DFT results

PBE gives the AgFeAs (001) surface [P4/nmm] (12.2 Å film) (remark: doubtful) an electron work function of 3.51 eV.

GLLB-SC predicts that HfZrO4 (HZO) [I4_1/a] has a calculated E_g of 7.41 eV.

SevenNet-0 (machine-learned potential) predicts that Au3CuSn4 [C2/m] has a volume of 22.7 Å3/atom.

LDA predicts that the v_As^× defect in orthorhombic arsenic (24-atom cell, from the pure elements) (remark: doubtful: it includes the strain energy of another functional's geometry) has a formation energy of 1.63 eV.